First-principles data

Q: What does Boltzmann equation in the hybrid HSE06 give for stannite-type ZnCu2GeS4 (temperature: 300)?
A: The average κ_L at 300 K (HSE06, BTE) is 8.08 W/m-K, the HSE06-BTE phonon thermal conductivity at 300 K, minimised over all directions is 7.40 W/m-K, the ratio of largest to smallest principal lattice thermal conductivity at 300 K from the phonon Boltzmann equation at the HSE06 level is 1.14, the average phonon linewidth-to-frequency ratio at 300 K from the Boltzmann transport equation with HSE06 is 2.93 % and the wave-like tunneling fraction of κ_L at 300 K from the Boltzmann transport equation with HSE06 is 1.98 %.

Task: estimate the r²SCAN+rVV10 result for Hf4MnS8 in F-43m, cubic (wavelength: 555, thickness: 200).
Answer: CIE b* -15, chroma C* 15, solar absorptance α_s (flat surface) 71 %, daylight transmittance at a film thickness of 200 nm 34 %, energy width of the hyperbolic regime 0.00 eV and 555 nm reflectivity contrast between light polarizations 0 points